compound, space group, case, method, remark, result
Mo2S2SeTe, -, "2D form, biaxial strain ε∥ = +2.4%", Stillinger-Weber (force field), -, strain energy 12.47 meV atom⁻¹; mean in-plane 2D stress (positive = tensile) 2.525 N/m
In3Al2P2N2As, "Pm, No. 6", +3% strain applied along the [001] axis, r2SCAN, -, strain energy 7.759 meV atom⁻¹; stress along the uniaxial loading direction (positive for tension) 4.274 GPa
wurtzite-derived β-copper(I) gallium oxide, -, -2.4% biaxial strain parallel to (010), PBEsol, -, strain energy 5.661 meV atom⁻¹; average in-plane stress (σxx + σyy)/2 (tensile > 0) -3.026 GPa
inverse perovskite Ca3SnO, -, -1.5% biaxial strain parallel to (110), r2SCAN, -, strain energy 5.144 meV atom⁻¹; average in-plane stress (σxx + σyy)/2 (tensile > 0) -2.330 GPa
tantalum monophosphide (TaP), "I41md, No. 109", -1% strain applied along the [001] axis, Hartree-Fock+SOC, -, strain energy 1.562 meV atom⁻¹; stress along the uniaxial loading direction (positive for tension) -3.056 GPa
Sc3GaAl3N7, R3m, -1% uniaxial strain along [1-100], PET-MAD-S 1.6 (machine-learned potential), -, strain energy 1.219 meV atom⁻¹; stress along the uniaxial loading direction (positive for tension) -4.104 GPa
zinc monosulfide (ZnS), "P3m1, No. 156", "biaxially strained by -2.4% in the (11-20) plane, cell otherwise fixed", Stillinger-Weber (force field), -, strain energy 16.02 meV atom⁻¹; average in-plane stress (σxx + σyy)/2 (tensile > 0) -6.426 GPa
Ca2Au2Cu3, "C2/m, No. 12", +2.4% strain applied along the [001] axis, SevenNet-0 (machine-learned potential), -, strain energy 1.878 meV atom⁻¹; stress along the uniaxial loading direction (positive for tension) 1.295 GPa
BeZnTe2, "P-4m2, No. 115", +0.75% biaxial strain parallel to (001), PBEsol, -, strain energy 0.716 meV atom⁻¹; average in-plane stress (σxx + σyy)/2 (tensile > 0) 0.604 GPa
polar orthorhombic zirconium(IV) oxide, -, "+3% shear, axes [010] and [100]", rigid-ion Morse (force field), -, strain energy 5.358 meV atom⁻¹; shear stress component 4.998 GPa
Pt4NiCu3, "P4/mmm, No. 123", +1.5% strain applied along the [100] axis, EAM (force field), -, strain energy 0.875 meV atom⁻¹; stress along the uniaxial loading direction (positive for tension) 1.518 GPa
PbGe7SeTe7, Cm, -3% uniaxial strain along [100], SevenNet-0 (machine-learned potential), -, strain energy 0.585 meV atom⁻¹; stress along the uniaxial loading direction (positive for tension) 0.234 GPa
B2 rhodium aluminide, "Pm-3m, No. 221", +1.5% biaxial strain parallel to (001), MACE-MPA-0 (machine-learned potential), -, strain energy 6.144 meV atom⁻¹; average in-plane stress (σxx + σyy)/2 (tensile > 0) 4.804 GPa
As5P, -, "2D form, biaxial strain ε∥ = +0.75%", MACE-MPA-0 (machine-learned potential), -, strain energy 0.981 meV atom⁻¹; mean in-plane 2D stress (positive = tensile) 0.493 N/m
KTlAu2I4, "I222, No. 23", "biaxially strained by -3.6% in the (010) plane, cell otherwise fixed", PET-MAD-S 1.6 (machine-learned potential), -, strain energy 9.271 meV atom⁻¹; average in-plane stress (σxx + σyy)/2 (tensile > 0) -1.178 GPa
Sc4Ir3, R-3m, "+1% uniaxial strain along [11-20], other dimensions held", PET-OMat-S (machine-learned potential), -, strain energy 1.100 meV atom⁻¹; stress along the uniaxial loading direction (positive for tension) 1.847 GPa
MgSnP2O8, "C2/m, No. 12", -1% biaxial strain parallel to (010), PBEsol, -, strain energy 1.295 meV atom⁻¹; average in-plane stress (σxx + σyy)/2 (tensile > 0) -1.425 GPa
Cs2PdF3Br, Amm2, "-2.25% biaxial strain in the (001) plane, other dimensions held", PBEsol, -, strain energy 4.609 meV atom⁻¹; average in-plane stress (σxx + σyy)/2 (tensile > 0) -1.277 GPa
Na2AuGaF6, C2/m, -0.5% biaxial strain in the (100) plane, PBEsol, -, strain energy 0.286 meV atom⁻¹; average in-plane stress (σxx + σyy)/2 (tensile > 0) -0.236 GPa
La4AgS7, "C2/m, No. 12", +1.2% biaxial strain parallel to (010), PBEsol, -, strain energy 2.138 meV atom⁻¹; average in-plane stress (σxx + σyy)/2 (tensile > 0) 1.225 GPa
Ti2Ni4ZnAl, "P-3m1, No. 164", "under uniaxial strain of -3.6% in the [1-100] direction, other dimensions fixed", PET-OMat-S (machine-learned potential), -, strain energy 13.97 meV atom⁻¹; stress along the uniaxial loading direction (positive for tension) -9.878 GPa
Mn3N, "P6322, No. 182", -1.6% biaxial strain parallel to (10-10), SevenNet-l3i5 (machine-learned potential), -, strain energy 4.921 meV atom⁻¹; average in-plane stress (σxx + σyy)/2 (tensile > 0) -4.686 GPa
Hf11Ru, Immm, -2.4% biaxial strain in the (010) plane, r2SCAN, doubtful, strain energy 8.153 meV atom⁻¹
KCN5O2, "Cc, No. 9", -0.5% biaxial strain parallel to (001), r2SCAN, -, strain energy 0.170 meV atom⁻¹; average in-plane stress (σxx + σyy)/2 (tensile > 0) -0.152 GPa